Computed values

crystal & space group & system & method & remark & result \\
\hline
aqueous half-reaction [Co(OH)(H2O)5]²⁺ + H⁺ + e⁻ ⇌ [Co(H2O)6]²⁺ & - & - & r2SCAN-D4/SMD//B3LYP-D4 with 12 explicit outer waters & the method's mean absolute error on like measurements is 0.30 V & standard electrode potential vs SHE 1.07 V \\
(40-41) twin in WC-type TaN & - & - & r2SCAN meta-GGA & a lower structure may exist & r_max of interstitial sites (site centre to nearest nucleus) 2.18 Å \\
a-InZnO (In:Zn = 1:1) & - & Zn atom (bonded to 4 O; 3.01 Å from the defect) at interstitial H (charge +1; as a hydroxyl; nearest metals Zn at 2.5 Å, Zn at 2.6 Å, Zn at 2.6 Å, Zn at 2.7 Å and Zn at 2.7 Å) & LAK on r2SCAN geometries & such values missed their lab check; a learned potential made the glass; the structure isn't a minimum in HSE06; includes a lasting rearrangement of the glass & ⁶⁷Zn NQCC (C_Q) 11.1 MHz \\
Si4O5N2 layer on the (001) surface of silicon & - & Si dangling bond (backed by three Si, a model of the Pb1 centre) (charge +1; 1.4 Å into the Si from the interface; nearest its centre are Si at 0.0 Å, Si at 2.3 Å and Si at 2.3 Å) in a stack & PBEsol on HSE06 geometries & atoms' shifts narrowly missed their lab check; one small model of the interface & initial-state Si 2p BE with the defect minus that without it, for one atom 0.0 Å from the defect center 1.48 eV; defect-induced Si 2p core-level binding energy shift (initial-state approximation, mean of 2 atoms at 2.3 Å from the defect centre) 0.61 eV; initial-state Si 2p BE with the defect minus that without it, for one atom 2.4 Å from the defect center 0.63 eV; initial-state Si 2p BE with the defect minus that without it, for one atom 3.0 Å from the defect center 0.60 eV; defect-induced chemical shift of the oxygen 1s binding energy (initial state, one atom, lower-valued of 2 environments at 3.2 Å from the defect centre) 0.34 eV; initial-state contribution to the defect-induced O 1s binding-energy shift ΔEB of an individual atom 3.2 Å from the defect center (algebraically higher of 2 distinct shifts at that distance) 0.48 eV \\
the aqueous cleavage of the Si-Si bond of SiH2(OH)-Si(SiH3)2GeH3 (a cluster model of SiGe) by OH⁻ & - & 3 further explicit waters, etchant at 1 mol/L, associative path & r2SCAN-D4/SMD//B3LYP-D4 & this method missed its lab check & ΔG(separated reactants → product complex) at 25 °C -87.7 kJ/mol \\
H-Ge(111) surface with each top Ge atom singly terminated & - & etch step (*Ge)3GeH + H2O(g) → (*Ge)3Ge(OH) + H2(g) (H2O replacing H), 1.25 nm² cell & transition-state theory on RPBE//r2SCAN+rVV10 & r2SCAN+rVV10 missed its lab check on barriers & log10(r/s⁻¹) for barrier crossing per vacant site from the gas at 1 Torr and 25 °C -27.6; log10(r/s⁻¹) for barrier crossing per vacant site from the gas at 1 Torr and 250 °C -14.6; log10(r/s⁻¹) for barrier crossing per vacant site from the gas at 1 Torr and 600 °C -7.5 \\
bare InP(110) & - & reaction Zn (adatom) + In (top layer) → Zn (top layer) + In (adatom) (an adatom's exchange into the top layer), 1.47 nm² cell & r2SCAN+rVV10 & not checked against measurements & energy of reaction -0.39 eV \\
CrCl(OH)3(H2O)2⁻ (aq) & - & octahedral, quartet & B3LYP-D4/C-PCM with no outer waters & - & r(Cr–Cl) 2.477 Å; minimum Cr–OH bond distance 1.916 Å; longest Cr–OH bond length 1.923 Å; shortest chromium–water bond length 2.158 Å; longest Cr–OH2 bond length 2.164 Å \\
clean Si(001)-(2×1) with rebonded SB steps & - & reaction SiH4(g) → SiH3* + H* (dissociative adsorption) at two neighbouring rebonded atoms at a step's foot (bare Si and bare Si), 4.73 nm² cell & RPBE//r2SCAN+rVV10 & r2SCAN+rVV10 missed its lab check on barriers; a structure isn't fully relaxed; its electronic state is in doubt; the steps were kept buckled, though a level form with spins is lower in some methods & reverse barrier 1.93 eV \\
O + Kr system (two neutral atoms in free space) & - & lowest electronic state found, classical scattering by the repulsive part of the potential, by centre-of-mass energy & scalar-relativistic Hartree-Fock & not checked against measurements & transport cross section at 100 eV 2.61 Å²; transport cross section at 300 eV 1.58 Å²; transport cross section at 1000 eV 0.744 Å²; transport cross section at 3000 eV 0.329 Å² \\
a-InGaZnO4 (low density, 5.53 g/cc) & - & O atom (bonded to 1 In and 2 Ga at 1.87 to 2.11 Å), defect-free, quenched sample 7 & HSE06 on r2SCAN geometries & such values missed their lab check; a learned potential made the glass & ¹⁷O quadrupole coupling constant (C_Q) 6.22 MHz \\
Ga(C6H5O7)(OH)(H2O)2⁻ (aq) & - & octahedral, singlet, ligand bound by 1 alcohol O and 2 carboxyl O, protonated at carboxyl O; ligand, in any protonation state: citrate & B3LYP-D4/C-PCM with no outer waters & - & O–H distance for the bond involving the most positive hydrogen atom 0.972 Å; zero point energy EZP 473.6 kJ/mol; Ga coordination number 6 \\
reaction dmpd* → CH3C(CH)CHC(CH2)CH3* + H* on Ru(0001) & - & dmpd: 2,4-dimethylpentadienyl & r2SCAN+rVV10//rev-vdW-DF2 & the same calculation in rev-vdW-DF2 missed its lab check & transition-state energy relative to the adsorbed reactant 0.30 eV \\
gaseous [La(OMe)3]2 & - & - & PBE0-D3(BJ) & - & smallest La-O interatomic distance, central atom to ligand 2.147 Å; r_max(La–O), central atom to ligand 2.424 Å; IAO atomic charge at the La center 1.28 e; Q_Bader of the central La 2.21 e; through-space distance between the two central atoms 3.837 Å \\
amorphous HfO2 with 6.7 OH per nm² & - & reaction O-H* + HfCl4 → O-HfCl3* + HCl, 1.19 nm² cell, gas at 10 Pa & transition-state theory on optB88-vdW//r2SCAN+rVV10 & r2SCAN+rVV10 missed its lab check on sticking probabilities; one patch of a glass that a learned potential made & Arrhenius activation energy of the surface reaction starting from the adsorbed state at 250 °C 0.99 eV; log10 of the surface reaction rate constant relative to the adsorbed state, k in s⁻¹, T = 250 °C 2.9; log10 of the rate constant of the reverse reaction in s⁻¹ at 250 °C 10.3; log10 of the reaction probability at 250 °C 0.0 \\
bond scission of adsorbed CH2CHCH2 that gives CH2CHCH* and H* on nickel (111) & - & - & RPBE//rev-vdW-DF2 & not checked against measurements & ΔE of reaction with adsorbates at infinite separation 0.07 eV \\
TiN(111) terminated by a full O overlayer where the next N plane would sit, with one H per three O & - & tricarbonyl(cycloheptatriene)molybdenum adsorbed, 0.93 nm² cell & transition-state theory on rev-vdW-DF2//r2SCAN+rVV10 & not checked against measurements & Arrhenius activation energy of molecular desorption at 250 °C 0.72 eV; lg(k_des/s⁻¹), molecular desorption, T = 150 °C 9.7; lg(k_des/s⁻¹), molecular desorption, T = 250 °C 11.4; lg(k_des/s⁻¹), molecular desorption, T = 350 °C 12.5 \\
CuAu-ordered GaAlAs2 & P-4m2, no. 115 & Ru_i, an ordered alloy & r2SCAN with HSE06 band edges & a lower state may be missing & q_max (stable charge states) 2 e \\
moly disilicide & I4/mmm, no. 139 & freestanding nanowire (growth direction [100], diameter 0.8 nm), 12 atoms per repeat, as Mo4Si8 & RPBE on rescaled r2SCAN geometries & not checked against measurements & excess energy with respect to bulk at 0 K 0.984 eV/atom; (E − E_bulk)/A at 0 K (A the nominal surface area) 2.31 J m-2 \\
reaction Ru(Me-amd)* + H* → Ru* + HMe-amd* on Ru/Si-terminated CsCl-type RuSi(110) & - & HMe-amd: N,N'-dimethylacetamidine, Me-amd: N,N'-dimethylacetamidinate & RPBE//rev-vdW-DF2 & this method puts whole depositions too far uphill & ΔE of reaction with adsorbates at infinite separation 0.48 eV \\
SiO2 (amorphous, 4.1 surface OH per nm²) & - & C atom (in C7H8OSi; bonded to H and 2 C; one of 5 alike) of the adsorbed product of the step O-H* + O-SiPh(OMe)2* → (O)2SiPh(OMe)* + MeOH (earlier: SiPh(OMe)3 binds at O-H and loses OMe as MeOH), coverage 0.69 per nm² & PBEsol ΔSCF on r2SCAN+rVV10 geometries & not checked against measurements; one small patch, and a learned potential made the glass; the surface is metastable, as it has a lower form; the product may have lower forms & core-level C 1s binding-energy shift (relative to C bonded to H and 2 C in gaseous SiPh(OMe)3, 1.39 and 1.40 Å from its heavy neighbours) 0.20 eV \\
the aqueous half-reaction [SnCl2(OH)3(H2O)]⁻ + 2 H⁺ + 2 e⁻ ⇌ [SnCl2(OH)]⁻ + 3 H2O & - & - & ωB97M-V/SMD//B3LYP-D4 with 12 explicit outer waters plus a DLPNO-CCSD(T) correction found without them & the method's mean absolute error on like measurements is 0.09 V & standard electrode potential vs SHE 0.14 V \\
WC-type niobium(III) nitride & - & r2SCAN structure & r2SCAN + Boltzmann transport with a constant mean free path & this method missed its lab check & apparent carrier conc. n_Hall at 295 K (from magnitude of avg. RH) 0.133 ×10²² cm⁻³; 295 K Hall mobility per nm of MFP 5.31 cm² V⁻¹ s⁻¹ \\
thermal ALD of CoSi on Co/Si-terminated CoSi(100) from CoCp(CO)2, then SiH3Cl & - & doses: 10 Pa for 2 s then 100 Pa for 10 s, with 5 s purges & a mean-field microkinetic model on r2SCAN+rVV10//rev-vdW-DF2 (worse than guessing on published processes) & this model missed its lab check; growth from the precursor alone may be false; the model has no sink for the precursor's carbon, so any that stays limits growth; some by-products' volatility is assumed; the slab's lower magnetic state isn't used; no growth of CoSi, with solid SiC favoured; that may be false, as this functional puts deposition too far uphill & net per-cycle Co growth at 200 °C 0.00 atoms/nm²; net per-cycle Si growth at 200 °C 0.00 atoms/nm²; net per-cycle Co growth at 300 °C 0.00 atoms/nm²; net per-cycle Si growth at 300 °C 0.00 atoms/nm² \\
monoclinic ZrO2 & P21/c & Sn on Zr's site, charge 0 & r2SCAN meta-GGA & such values missed their lab check, which had only other elements & initial-state Zr 3d BE shift vs. pristine bulk (one atom, 3.3 Å from defect center) -0.05 eV; Zr 3d binding-energy shift from the defect-free crystal in the initial-state approximation (average of 2 atoms 3.4 Å from the defect center) 0.00 eV; zirconium 3d initial-state core-level shift (CLS) in binding energy with respect to the pristine crystal, for the one atom with the lower value among 2 inequivalent types 3.5 Å from the center of the defect -0.10 eV; initial-state ΔEB(Zr 3d) w.r.t. perfect crystal (avg. of 2 atoms at r = 3.5 Å from defect center, higher-valued of 2 site types at this r) -0.01 eV; initial-state Zr 3d BE shift vs. pristine bulk (one atom, 3.6 Å from defect center) -0.08 eV \\
interstitial Bi atom in fluorinated silicate glass (SiOF) containing 7% F & - & charge 0, mean over cells' lowest sites & DD-PBE0 on r2SCAN geometries & not checked against measurements; the glass is a bond-switching model & dissolution energy with respect to a free Bi atom 0.46 eV \\
vacant O site near the boundary between non-crystalline HfO2 and non-crystalline InGaZn4O7 & - & 5.1 Å into the amorphous InGaZn4O7 from interface 2, at a site bonded to 2 Ga + 2 Zn, Fermi level at the VBM of amorphous InGaZn4O7, against O2 molecules & HSE06 hybrid DFT & one site in one model; not checked against measurements & defect formation energy E_f for q = 0 4.16 eV \\
the gas-phase dissociative ionization e⁻ + GaMe2(hfac) → GaMe2⁺ + hfac + 2 e⁻ & - & hfac: hexafluoroacetylacetonato & PBE0-D3(BJ)//ωB97X-D3(BJ) & not checked against measurements & thermodynamic threshold energy at 0 K 10.72 eV \\
AbA CaC configuration of single-layer MoSSe atop single-layer WSe2 with the S face of the S-Mo-Se sandwich in contact & - & sites lettered from the bottom, anions in capitals, strained to a common lattice & HSE06-D3(BJ) on r2SCAN+rVV10 geometries & not checked against measurements & ΔV (top vacuum − bottom vacuum) 739.6 mV \\
YNiAl4 & Cmcm, no. 63 & r2SCAN structure, axes a < c < b & PBEsol + Boltzmann transport with a constant mean free path & not checked against measurements & orbital MR (B ⊥ I, Bλ = 100 T nm, three-axis average) 2.1 %; orbital MR (B ⊥ I, Bλ = 1000 T nm, three-axis average) 49 %; relative resistivity change from orbital motion in a longitudinal magnetic field, averaged over three axes at Bℓ = 100 T nm 1.2 %; relative resistivity change from orbital motion in a longitudinal magnetic field, averaged over three axes at Bℓ = 1000 T nm 21 % \\
hydrolytic Si–N scission by the acid H3O⁺(aq) in a Si(NH2)3-NHSiF3 cluster representing silicon nitride & - & 3 further explicit waters, etchant at 1 mol/L, associative path & ωB97M-V/SMD//B3LYP-D4 & this method missed its lab check & electronic energy of the fourth transition state relative to the separated reactants (3 H transfers) -109.0 kJ/mol; electronic energy of the fourth intermediate (an adduct) with respect to the isolated reactants -203.1 kJ/mol; electronic energy of the fifth transition state relative to the separated reactants (Si-N breaks and H transfer) -92.6 kJ/mol; relative electronic energy of the product complex (separated reactants set to zero) -195.5 kJ/mol \\
carbon-doped oxide (SiCOH) with two CH3 for every three Si (amorphous Si27C18O45H54 model) & - & reaction Si-O + NH3 → Si-NH2 + H-O of one molecule with one Si-O bond, at one 1.63 Å bond picked as typical, with the attacked Si bonded to 3 O and 1 C, and the leaving O to 2 Si at an angle of 148° to the bond & rev-vdW-DF2 on r2SCAN+rVV10 geometries & barely checked against measurements; the glass is a bond-switching model; probably about 0.2 eV too low, to judge by coupled cluster on molecules & ΔE‡ (relative to the separated gas molecule and glass) 1.74 eV; energy barrier relative to the most stable pre-reaction complex at the bond 1.83 eV \\